Simulation summary

Crystal & Space group & System & Functional & Remark & Result \\
\hline
Ca$_{2}$MgNi$_{4}$Al$_{3}$ & #115 & +0.8% strain applied along the [001] axis & DFT-PBEsol & - & strain-induced change in total energy 0.272 meV atom⁻¹; uniaxial stress (+ tensile, − compressive) 0.421 GPa \\
AgF2H & R-3m & +2% biaxial strain in the (0001) plane, other dimensions held & rSCAN & - & strain-induced change in total energy 1.963 meV atom⁻¹; ⟨σ$_{∥}$⟩ (tension positive) 1.654 GPa \\
Au & - & -2.4% strain applied along the [110] axis & DFT-PBEsol & doubtful: the k-mesh, or the interpolation on it, may be too coarse & strain-induced change in total energy 2.267 meV atom⁻¹; uniaxial stress (+ tensile, − compressive) -3.544 GPa \\
CuCr2S4 & I41/amd & +2% biaxial strain in the (001) plane & SevenNet-0 (machine-learned potential) & - & strain-induced change in total energy 5.427 meV atom⁻¹; ⟨σ$_{∥}$⟩ (tension positive) 2.542 GPa \\
WPt$_{4}$ & #87 & ε$_{biax}$ = +1.2% in the (110) plane & PET-OMAD-S (machine-learned potential) & - & strain-induced change in total energy 4.810 meV atom⁻¹; ⟨σ$_{∥}$⟩ (tension positive) 4.269 GPa \\
GeSi$_{2}$O$_{6}$ & #21 & +1.6% biaxial strain parallel to (001), zero out-of-plane strain & DFT-r2SCAN & - & strain-induced change in total energy 5.253 meV atom⁻¹; ⟨σ$_{∥}$⟩ (tension positive) 4.054 GPa \\
TeAs2 & P-3m1 & +1.5% uniaxial strain along [1-100], other dimensions held & MACE-MPA-0+D3(BJ) (machine-learned potential) & - & strain-induced change in total energy 1.636 meV atom⁻¹; uniaxial stress (+ tensile, − compressive) 1.413 GPa \\
SC16 GaAs & #205 & ε$_{biax}$ = +2.4% in the (001) plane & DFT-PBEsol & - & strain-induced change in total energy 9.575 meV atom⁻¹; ⟨σ$_{∥}$⟩ (tension positive) 2.847 GPa \\